Calculated properties

At the r2SCAN+rVV10 level, initially bare wurtzite ZnO(10-10), after adsorbing 3.0 HF per nm² (1.34 nm² cell) (remark: from a provisional projection) shows a pre-modification mean ICOHP of the back bonds to O that survive, at surface Zn that becomes bonded to 1 added F of -2.41 eV and a mean ICOHP of the intact Zn–O back bonds after modification, for surface Zn bonded to 1 added F of -1.86 eV.
At the r2SCAN+rVV10 level, rearranged bare monoclinic HfO$_{2}$(001) after adsorption of 17.1 HF/nm² (surface area of 1.05 nm² per cell) (remark: a rebuilt layer, which a real surface needn't reach; from a provisional projection) shows an average ICOHP of uncleaved hafnium–oxygen back bonds before the surface is modified (raised surface Hf with 6 added F attached) of -7.79 eV and a mean ICOHP of unbroken Hf–O backbonds after surface modification (lifted surface Hf bound to 6 added F) of -4.14 eV.
According to r2SCAN+rVV10, a rearranged form of amorphous SiO2 with OH, after replacing 1.4 OH per nm² by F (1.45 nm² cell) (remark: from a provisional projection; one patch of a glass that a learned potential made) has a pre-modification mean ICOHP of the back bonds to O that survive, at surface Si that becomes bonded to 1 added F of -8.81 eV and a mean ICOHP of the intact Si–O back bonds after modification, for surface Si bonded to 1 added F of -8.96 eV.
According to r2SCAN+rVV10, InGaZnO$_{4}$ (amorphous, initially bare) after HF adsorption to a surface coverage of 0.9 per square nanometer (surface area of 1.16 nm² per cell) (remark: from a provisional projection; one patch of a glass that a learned potential made) has a pre-modification mean ICOHP of the back bonds to O that survive, at surface Zn that becomes bonded to 1 added F of -2.29 eV and a mean ICOHP of the intact Zn–O back bonds after modification, for surface Zn bonded to 1 added F of -2.00 eV.
At the r2SCAN+rVV10 level, HBr-covered MgO(100) (2.8 HBr/nm², initially bare) (surface area of 1.41 nm² per cell) (remark: a rebuilt layer, which a real surface needn't reach; from a provisional projection) shows an average ICOHP of uncleaved magnesium–oxygen back bonds before the surface is modified (raised surface Mg with 4 added Br attached) of -1.41 eV and a mean ICOHP of unbroken Mg–O backbonds after surface modification (lifted surface Mg bound to 4 added Br) of -1.32 eV.